Computed values

hexagonal GaN (P63mc) in which Y substitutes for 1.39% of the Ga (dopant concentration 6.1×10²⁰ cm⁻³), periodically doped with neutral impurities, r2SCAN cell parameters from before doping, excluding SOC; TASK on r²SCAN geometries (remark: not checked against measurements); center of the conduction-band Y d level relative to the valence band edge: 6.00 eV; lower edge of the Y d level in the conduction band relative to the VBM: 5.85 eV; highest energy of the Y d manifold in the CB relative to the VB edge: 6.10 eV; fractional occupation of the Y d level in the conduction band: 0.0 %; weight on the Y site of the Y d level in the CB: 33 %
InAs (F-43m) at a substitutional Y doping level of 5.6×10²⁰ cm⁻³ (In-site dopant fraction x = 3.12%), neutral dopants in a periodic supercell, lattice constants fixed at the undoped r2SCAN+rVV10 values, without SOC; DFT (r2SCAN) (remark: not checked against measurements); center of the conduction-band Y d level relative to the valence band edge: 2.23 eV; lower edge of the Y d level in the conduction band relative to the VBM: 2.08 eV; highest energy of the Y d manifold in the CB relative to the VB edge: 2.39 eV; fractional occupation of the Y d level in the conduction band: 0.0 %; weight on the Y site of the Y d level in the CB: 37 %